Simulation summary

amorphous In-Ga-Zn oxide (In:Ga:Zn = 1:3:2), In atom (neighbours O at 2.05, 2.09, 2.10 and 2.16 Å; nearest metal Ga at 3.17 Å; 2.1 Å from the defect) at an O vacancy (charge +2; the missing O was bonded to 2 In, 1 Ga and 1 Zn; nearest metals In at 2.1 Å, Ga at 2.2 Å, Zn at 2.5 Å, Zn at 3.6 Å and In at 3.6 Å)
functional: LAK ΔSCF on r2SCAN geometries
remark: not checked against measurements; a learned potential made the glass; without the cell's charged background, about 0.2 eV higher per unit of positive charge
core-level In 3d binding-energy shift (relative to its element's mean in the defect-free film): 0.33 eV

a-InGaZnO4 model prepared by cooling at 3 K/ps, In atom (with a share of the trapped electrons; neighbours O at 2.06, 2.20, 2.27 and 2.54 Å; nearest metal In at 2.88 Å; 1.86 Å from the defect) at an O vacancy (charge 0; the missing O was bonded to 3 In; nearest metals In at 1.9 Å, In at 2.0 Å, In at 2.1 Å, Zn at 2.9 Å and Ga at 3.4 Å)
functional: LAK ΔSCF on r2SCAN geometries
remark: not checked against measurements; a learned potential made the glass
core-level In 3d binding-energy shift (relative to its element's mean in the defect-free film): -0.17 eV

amorphous In-Ga-Zn oxide (In:Ga:Zn = 2:1:1), In atom (neighbours O at 2.07, 2.09, 2.12, 2.15, 2.33 and 2.39 Å; nearest metal In at 3.33 Å; 2.85 Å from the defect) at interstitial H (charge +1; as a hydroxyl; nearest metals In at 2.6 Å, In at 2.8 Å, In at 2.8 Å, In at 3.0 Å and Ga at 3.1 Å)
functional: LAK ΔSCF on r2SCAN geometries
remark: not checked against measurements; a learned potential made the glass; without the cell's charged background, about 0.2 eV higher per unit of positive charge
core-level In 3d binding-energy shift (relative to its element's mean in the defect-free film): -0.09 eV

amorphous In-Ga-Zn-O (In:Ga:Zn = 10:1:1), In atom (with a share of the trapped electrons; neighbours O at 2.10, 2.19, 2.29 and 2.38 Å; nearest metal Ga at 3.05 Å; 4.1 Å from the defect) at interstitial H (charge -1; as a hydroxyl; nearest metals Zn at 2.3 Å, Ga at 2.4 Å, In at 2.6 Å, In at 2.6 Å and In at 2.9 Å)
functional: r2SCAN ΔSCF
remark: not checked against measurements; a learned potential made the glass; it may ionize in a larger cell; metals trap two of the electrons, and in HSE06 such forms are almost never as stable as charge +1; includes a lasting rearrangement of the glass; without the cell's charged background, about 0.2 eV higher per unit of positive charge
core-level In 3d binding-energy shift (relative to its element's mean in the defect-free film): -0.38 eV

amorphous In-Ga-Zn-O (In:Ga:Zn = 3:2:1), In atom (with a share of the trapped electrons; neighbours O at 2.20, 2.21, 2.30, 2.31 and 2.33 Å; nearest metal In at 2.85 Å; 4.74 Å from the defect) at interstitial H (charge -1; as a hydroxyl; nearest metals Zn at 2.6 Å, Ga at 2.6 Å, In at 2.8 Å, Ga at 2.9 Å and Zn at 3.3 Å)
functional: LAK ΔSCF on r2SCAN geometries
remark: not checked against measurements; a learned potential made the glass; metals trap two of the electrons, and in HSE06 such forms are almost never as stable as charge +1; includes a lasting rearrangement of the glass; without the cell's charged background, about 0.2 eV higher per unit of positive charge
core-level In 3d binding-energy shift (relative to its element's mean in the defect-free film): -0.42 eV

amorphous In-Ga-Zn-O (In:Ga:Zn = 2:1:3), In atom (with a share of the trapped electrons; neighbours O at 2.19, 2.31, 2.38 and 2.46 Å; nearest metal Zn at 3.14 Å; 3.68 Å from the defect) at interstitial H (charge -1; as a hydroxyl; nearest metals In at 2.5 Å, Zn at 2.7 Å, In at 2.8 Å, In at 2.8 Å and In at 3.1 Å)
functional: LAK ΔSCF on r2SCAN geometries
remark: not checked against measurements; a learned potential made the glass; it may ionize in a larger cell; metals trap two of the electrons, and in HSE06 such forms are almost never as stable as charge +1; includes a lasting rearrangement of the glass; without the cell's charged background, about 0.2 eV higher per unit of positive charge
core-level In 3d binding-energy shift (relative to its element's mean in the defect-free film): -0.66 eV

amorphous In-Ga-Zn-O (In:Ga:Zn = 4:1:1), In atom (with a share of the trapped electrons; neighbours O at 2.09, 2.18, 2.23 and 2.49 Å; nearest metal Zn at 3.06 Å; 1.69 Å from the defect) at an O vacancy (charge 0; the missing O was bonded to 3 In and 1 Zn; nearest metals In at 1.7 Å, In at 2.1 Å, Zn at 2.3 Å, In at 2.4 Å and Zn at 3.3 Å)
functional: HSE06 ΔSCF on r2SCAN geometries
remark: not checked against measurements; a learned potential made the glass; it may ionize in a larger cell
core-level In 3d binding-energy shift (relative to its element's mean in the defect-free film): -0.61 eV

amorphous In-Ga-Zn-O (In:Ga:Zn = 3:1:1), In atom (neighbours O at 2.10, 2.13, 2.15, 2.17 and 2.44 Å; nearest metal Zn at 2.90 Å; 2.28 Å from the defect) at an O vacancy (charge +2; the missing O was bonded to 4 In; nearest metals In at 2.3 Å, In at 2.4 Å, In at 2.5 Å, In at 2.6 Å and In at 3.6 Å)
functional: r2SCAN ΔSCF
remark: not checked against measurements; a learned potential made the glass; without the cell's charged background, about 0.2 eV higher per unit of positive charge
core-level In 3d binding-energy shift (relative to its element's mean in the defect-free film): 0.79 eV

amorphous-phase In2O3, In atom (neighbours O at 2.06, 2.14 and 2.17 Å; H at 1.78 and 2.20 Å; nearest metal In at 3.35 Å; 1.78 Å from the defect) at an O vacancy holding two H (charge 0; as two H on metals; the missing O was bonded to 4 In; nearest metals In at 2.0 Å, In at 2.1 Å, In at 2.9 Å, In at 3.2 Å and In at 3.6 Å)
functional: r2SCAN ΔSCF
remark: not checked against measurements; a learned potential made the glass; the structure isn't a minimum in HSE06
core-level In 3d binding-energy shift (relative to its element's mean in the defect-free film): 0.31 eV

amorphous indium-gallium oxide (2:1 In:Ga), In atom (with a share of the trapped electrons; neighbours O at 2.14, 2.18, 2.32, 2.33 and 2.36 Å; nearest metal Ga at 2.64 Å; 5.54 Å from the defect) at an O vacancy holding one H (charge -1; as H on metal; the missing O was bonded to 2 In and 1 Ga; nearest metals In at 1.8 Å, In at 2.2 Å, Ga at 2.9 Å, Ga at 3.2 Å and Ga at 3.2 Å)
functional: LAK ΔSCF on r2SCAN geometries
remark: not checked against measurements; a learned potential made the glass; it may ionize in a larger cell; metals trap two of the electrons, and in HSE06 such forms are almost never as stable as charge +1; without the cell's charged background, about 0.2 eV higher per unit of positive charge
core-level In 3d binding-energy shift (relative to its element's mean in the defect-free film): -0.67 eV

amorphous In-Ga-Zn oxide (In:Ga:Zn = 4:2:3), In atom (with a share of the trapped electrons; neighbours O at 2.08, 2.20, 2.34 and 2.37 Å; nearest metal In at 2.94 Å; 1.63 Å from the defect) at an O vacancy (charge 0; the missing O was bonded to 3 In; nearest metals In at 1.6 Å, In at 2.0 Å, In at 2.2 Å, Ga at 3.0 Å and Zn at 3.2 Å)
functional: HSE06 ΔSCF on r2SCAN geometries
remark: not checked against measurements; a learned potential made the glass
core-level In 3d binding-energy shift (relative to its element's mean in the defect-free film): -0.44 eV

amorphous indium-zinc oxide (2:1 In:Zn), In atom (neighbours O at 2.07, 2.11, 2.13, 2.21, 2.24 and 2.35 Å; nearest metal Zn at 3.06 Å; 2.6 Å from the defect) at interstitial H (charge +1; as a hydroxyl; nearest metals Zn at 2.3 Å, In at 2.6 Å, In at 2.6 Å, Zn at 2.6 Å and In at 2.9 Å)
functional: r2SCAN ΔSCF
remark: not checked against measurements; a learned potential made the glass; without the cell's charged background, about 0.2 eV higher per unit of positive charge
core-level In 3d binding-energy shift (relative to its element's mean in the defect-free film): -0.22 eV

amorphous In-Ga-Zn-O (In:Ga:Zn = 3:1:2), In atom (with a share of the trapped electrons; neighbours O at 2.24, 2.24, 2.26, 2.26 and 2.30 Å; nearest metal In at 3.07 Å; 1.87 Å from the defect) at an O vacancy (charge 0; the missing O was bonded to 3 In; nearest metals In at 1.3 Å, In at 1.9 Å, In at 2.6 Å, In at 3.6 Å and Zn at 3.8 Å)
functional: LAK ΔSCF on r2SCAN geometries
remark: not checked against measurements; a learned potential made the glass
core-level In 3d binding-energy shift (relative to its element's mean in the defect-free film): -0.22 eV

amorphous In-Ga-Zn-O (In:Ga:Zn = 1:1:2), In atom (with a share of the trapped electrons; neighbours O at 2.09, 2.12 and 2.28 Å; nearest metal Zn at 2.53 Å; 2.9 Å from the defect) at interstitial H (charge -1; as a hydroxyl; nearest metals Zn at 2.6 Å, Zn at 2.6 Å, Ga at 2.6 Å, Ga at 2.6 Å and In at 2.9 Å)
functional: LAK ΔSCF on r2SCAN geometries
remark: not checked against measurements; a learned potential made the glass; metals trap two of the electrons, and in HSE06 such forms are almost never as stable as charge +1; includes a lasting rearrangement of the glass; without the cell's charged background, about 0.2 eV higher per unit of positive charge
core-level In 3d binding-energy shift (relative to its element's mean in the defect-free film): -0.28 eV

amorphous In-Zn oxide (In:Zn = 1:3), In atom (with a share of the trapped electrons; neighbours O at 2.11, 2.14 and 2.15 Å; nearest metal Zn at 2.59 Å; 2.41 Å from the defect) at interstitial H (charge -1; as a hydroxyl; nearest metals In at 2.4 Å, Zn at 2.5 Å, Zn at 2.6 Å, Zn at 2.8 Å and Zn at 2.9 Å)
functional: LAK ΔSCF on r2SCAN geometries
remark: not checked against measurements; a learned potential made the glass; it may ionize in a larger cell; metals trap two of the electrons, and in HSE06 such forms are almost never as stable as charge +1; includes a lasting rearrangement of the glass; without the cell's charged background, about 0.2 eV higher per unit of positive charge
core-level In 3d binding-energy shift (relative to its element's mean in the defect-free film): -0.60 eV

amorphous indium-gallium oxide (1:1 In:Ga), In atom (with a share of the trapped electrons; neighbours O at 2.12, 2.31, 2.34, 2.37 and 2.48 Å; nearest metal In at 2.98 Å; 1.89 Å from the defect) at an O vacancy (charge 0; the missing O was bonded to 3 In; nearest metals In at 1.7 Å, In at 1.9 Å, In at 2.6 Å, Ga at 3.4 Å and Ga at 3.5 Å)
functional: HSE06 ΔSCF on r2SCAN geometries
remark: not checked against measurements; a learned potential made the glass
core-level In 3d binding-energy shift (relative to its element's mean in the defect-free film): -0.16 eV

amorphous indium-gallium oxide (3:1 In:Ga), In atom (with a share of the trapped electrons; neighbours O at 2.15, 2.21, 2.32, 2.44 and 2.62 Å; nearest metal Ga at 2.66 Å; 1.79 Å from the defect) at an O vacancy (charge 0; the missing O was bonded to 3 In and 1 Ga; nearest metals Ga at 1.5 Å, In at 1.8 Å, In at 2.4 Å, In at 3.3 Å and Ga at 3.3 Å)
functional: LAK ΔSCF on r2SCAN geometries
remark: not checked against measurements; a learned potential made the glass
core-level In 3d binding-energy shift (relative to its element's mean in the defect-free film): -0.07 eV

amorphous Al2O3 on amorphous InGa3Zn2O8, In atom (bonded to 6 O at 2.06 to 2.34 Å; 5.2 Å into the amorphous InGa3Zn2O8 from the interface) in a stack
functional: PBEsol ΔSCF on HSE06 geometries
remark: atoms' shifts narrowly missed their lab check; one small model of the interface
core-level In 3d binding-energy shift (relative to the mean line inside the amorphous InGa3Zn2O8): -0.30 eV
initial-state part of the In 3d shift (relative to the mean line inside the amorphous InGa3Zn2O8): -0.36 eV
final-state (screening) part of the In 3d shift (relative to the mean line inside the amorphous InGa3Zn2O8): 0.06 eV

amorphous In-Ga-Zn oxide (In:Ga:Zn = 2:1:2), In atom (neighbours O at 2.16, 2.16, 2.16, 2.18, 2.27 and 2.38 Å; nearest metal Ga at 2.97 Å; 2.6 Å from the defect) at interstitial H (charge +1; as a hydroxyl; nearest metals In at 2.6 Å, In at 2.7 Å, Zn at 2.7 Å, Zn at 2.8 Å and Zn at 3.0 Å)
functional: HSE06 ΔSCF on r2SCAN geometries
remark: not checked against measurements; a learned potential made the glass; without the cell's charged background, about 0.2 eV higher per unit of positive charge
core-level In 3d binding-energy shift (relative to its element's mean in the defect-free film): 0.25 eV

model 2 of the amorphous SiO2/amorphous InGaZnO4 heterostructure, In atom (bonded to 4 O at 2.12 to 2.36 Å and 1 Si at 2.65 Å; 1.9 Å from the defect's centre; 1.1 Å into the amorphous InGaZnO4 from the interface) at an O vacancy (charge 0; 0.4 Å into the amorphous SiO2 from the interface) in a stack
functional: r2SCAN ΔSCF on HSE06 geometries
remark: atoms' shifts narrowly missed their lab check; one small model of the interface; includes a wider rearrangement of the stack
core-level In 3d binding-energy shift (relative to the same atom without the defect): -0.21 eV

amorphous indium-zinc oxide (1:2 In:Zn), In atom (with a share of the trapped electrons; neighbours O at 2.14, 2.16, 2.21 and 2.21 Å; H at 2.37 Å; nearest metal In at 3.00 Å; 2.37 Å from the defect) at an O vacancy holding one H (charge -1; as H on metal; the missing O was bonded to 2 In and 2 Zn; nearest metals Zn at 1.9 Å, Zn at 2.0 Å, In at 2.2 Å, In at 2.4 Å and Zn at 3.3 Å)
functional: HSE06 ΔSCF on r2SCAN geometries
remark: not checked against measurements; a learned potential made the glass; it may ionize in a larger cell; metals trap two of the electrons, and in HSE06 such forms are almost never as stable as charge +1; without the cell's charged background, about 0.2 eV higher per unit of positive charge
core-level In 3d binding-energy shift (relative to its element's mean in the defect-free film): -0.44 eV

amorphous In-Ga-Zn oxide (In:Ga:Zn = 2:2:1), In atom (neighbours O at 2.11, 2.11, 2.13, 2.14, 2.33 and 2.45 Å; nearest metal Ga at 3.01 Å), defect-free, quenched sample 4
functional: HSE06 ΔSCF on r2SCAN geometries
remark: not checked against measurements; a learned potential made the glass
core-level In 3d binding-energy shift (relative to its element's mean in the defect-free film): 0.00 eV

amorphous indium-zinc oxide (1:1 In:Zn), In atom (with a share of the trapped electrons; neighbours O at 2.13, 2.20, 2.25 and 2.26 Å; nearest metal In at 2.97 Å; 1.69 Å from the defect) at an O vacancy (charge 0; the missing O was bonded to 2 In and 1 Zn; nearest metals In at 1.7 Å, Zn at 1.7 Å, In at 1.8 Å, Zn at 3.4 Å and Zn at 3.5 Å)
functional: LAK ΔSCF on r2SCAN geometries
remark: not checked against measurements; a learned potential made the glass
core-level In 3d binding-energy shift (relative to its element's mean in the defect-free film): -0.28 eV

a-Al2O3-coated a-InGaZnO4, In atom (bonded to 6 O at 2.05 to 2.38 Å; 3.5 Å into the amorphous InGaZnO4 from the interface) in a stack
functional: HSE06 ΔSCF
remark: atoms' shifts narrowly missed their lab check; one small model of the interface
core-level In 3d binding-energy shift (relative to the mean line inside the amorphous InGaZnO4): -0.10 eV